Q: What does HSE06 give for the point defect V_Ni⁰ (site 1 of 3) in MoNi₇ in P6̄m2, #187 (24-atom cell, Mo-rich) (remark: doubtful: it includes the strain energy of another functional's geometry)?
A: The formation energy is 1.30 eV.

Q: What does r²SCAN give for the (001) facet of TaO₂ in P2₁/c, #14 (7.6 Å film)?
A: The mean distance to the nearest neighbour is 1.933 Å, the distance between the film's outermost nuclei is 7.044 Å and the shortest distance between two atoms is 1.892 Å.

Task: estimate the BEEF-vdW result for SrLa₄Pt₄ in I4/m, #87 (remark: doubtful: it includes the strain energy of another functional's geometry).
Answer: formation energy -1.02 eV per atom

Task: estimate the r²SCAN result for the (112̄0) facet of YCr₂O₆ in P3̄1m, #162 (9.8 Å film).
Answer: computed band gap 0.22 eV

Task: estimate the r²SCAN result for the (112̄0) facet of Ba₂Pd₆GeAs in R3̄m, #166 (6.7 Å film).
Answer: surface energy 0.91 J/m²

Task: estimate the r²SCAN result for the (010) facet of TaFeGe in Pnma, #62 (5.7 Å film).
Answer: density of states within about 0.2 eV of the Fermi level 0.649 states/eV per atom

Q: What does LDA give for a neutral H interstitial in RuAgO3 in Pmmm (30-atom cell, from the pure elements) (remark: doubtful: it includes the strain energy of another functional's geometry)?
A: The formation energy is -0.53 eV.

Q: What does LDA give for the (100) facet of Ru₂GeSi in P2₁, #4 (9.5 Å film) (remark: doubtful: it includes the strain energy of another functional's geometry)?
A: The surface energy is 2.41 J/m².

Q: What does LDA give for the (112̄0) facet of ScPo in P6₃/mmc, #194 (6.0 Å film)?
A: The work function is 3.53 eV.

Q: What does HSE06+D3 give for a freestanding sheet of Al₂Se₅ in C2/m, #12 (2 layers)?
A: The computed smallest direct gap is 2.476 eV.

Q: What does PET-OMAD-S (machine-learned potential) give for YTa₇Se₄ in C2/m, #12 (close pair) (remark: doubtful: it includes the strain energy of another functional's geometry)?
A: The interaction energy of the pair (negative for attraction) is -0.398 eV.

Task: estimate the PBEsol result for the point defect Cl_Se in BeZn₃Se₄ in P4̄3m, #215 (1 in 16).
Answer: net spin moment of the cell 0.926 μB and largest spin moment on one atom 0.050 μB